the gas-phase dissociation [AlI3]2 → AlI3 + AlI3
functional: CCSD(T)//ωB97X-D3(BJ)
remark: not checked against measurements
bond dissociation energy D_0: 0.97 eV

loss of CO from LaCl3(CO) to give LaCl3 in the gas phase
functional: B2GP-PLYP-D3(BJ)//ωB97X-D3(BJ)
remark: not checked against measurements
bond dissociation energy D_0: 0.54 eV

the gas-phase dissociation Co(CO)(NO)(PMe3) → Co(CO)(NO) + PMe3
functional: r²SCAN-D4//ωB97X-D3(BJ)
remark: not checked against measurements
bond dissociation energy D_0: 1.93 eV

gas-phase dissociation AsMe2(NHtBu) → AsMe2 + NHtBu
functional: ωB97M-V//ωB97X-D3(BJ)
remark: not checked against measurements
bond dissociation energy D_0: 2.71 eV

gas-phase dissociation PdCl2(tmeda) → PdCl(tmeda) + Cl, tmeda: tetramethylethylenediamine
functional: PBE0-D3(BJ)//ωB97X-D3(BJ)
remark: not checked against measurements
bond dissociation energy D_0: 3.34 eV

gas-phase dissociation Ru(vtms)(CO)3 → Ru(CO)3 + SiMe3(vinyl), vtms: vinyltrimethylsilane
functional: ωB97M-V//ωB97X-D3(BJ)
remark: not checked against measurements
bond dissociation energy D_0: 1.73 eV

reaction OsO3F2(g) → OsO2F2(g) + O(g)
functional: CCSD(T)//ωB97X-D3(BJ)
remark: not checked against measurements; some of this molecule's thresholds have a large triples correction
bond dissociation energy D_0: 3.63 eV

the gas-phase dissociation GaCl2(hfac) → GaCl2 + hfac, hfac: hexafluoroacetylacetonato
functional: r²SCAN-D4//ωB97X-D3(BJ)
remark: not checked against measurements
bond dissociation energy D_0: 4.32 eV